Simulation summary

formula & symmetry & functional & absorption of a small sphere in water (400 to 700 nm) [μm²/μm³] & absorption of a small sphere in water (700 to 1350 nm) [μm²/μm³] \\
\hline
SrGaSn & P3m1 & DFT-r2SCAN & 13 & 5.7 \\
PdAu5Zn6 & Cmmm & DFT-r2SCAN & 24 & 0.83 \\
CuIn$_5$IrLa & Imm2 & DFT-r2SCAN & 14 & 4.2 \\
AgAs$_2$AuSr$_2$ & P$\bar{6}$m2 & r2SCAN+rVV10 & 9.0 & 2.4 \\
B$_2$CPd$_2$Sr & I4/mmm & DFT-r2SCAN & 15 & 7.6 \\
Nb$_4$Pt$_3$Ru & Pmmm & DFT-r2SCAN & 10 & 4.7 \\
wurtzite HgSe & P6$_3$mc & r2SCAN+rVV10 & 7.8 & 3.0 \\
YRh2Ge & P63/mmc & DFT-r2SCAN & 18 & 3.5 \\
Pt9Cu3B5 & P-62m & DFT-r2SCAN & 17 & 3.9 \\
ZnAlB & P3m1 & DFT-r2SCAN & 6.9 & 2.6 \\
In2Zr3Te6 & C2/m & r2SCAN+rVV10 & 13 & 5.2 \\
Au$_5$Ca$_6$Pt & Cmmm & DFT-r2SCAN & 33 & 9.9 \\
Ca2Au3 & Cmcm & DFT-r2SCAN & 26 & 11 \\
AlCuLaPd & R3m & DFT-r2SCAN & 25 & 5.4 \\
Ba2Pd2Cu15 & R-3m & DFT-r2SCAN & 20 & 5.1 \\
YHfRh2 & P4/mmm & DFT-r2SCAN & 20 & 7.1 \\
Ga$_4$In$_4$Sn & I4/mmm & DFT-r2SCAN & 3.3 & 1.1 \\
Hf$_3$N$_8$Sc$_4$Zr & R$\bar{3}$m & DFT-r2SCAN & 45 & 2.5 \\
CrFeGa$_2$Rh$_4$ & P4/mmm & DFT-r2SCAN & 11 & 3.6 \\
Pd$_2$Sc$_3$Zn$_3$ & P$\bar{6}$2m & DFT-r2SCAN & 22 & 4.8 \\
Ag$_8$Y & I4/mmm & DFT-r2SCAN & 38 & 2.8 \\
La3In5 & Cmcm & DFT-r2SCAN & 19 & 5.5 \\
NiPt$_2$Sn$_4$ & C2/m & DFT-r2SCAN & 13 & 4.1 \\
AsCuPd$_5$ & P4/mmm & DFT-r2SCAN & 17 & 4.8 \\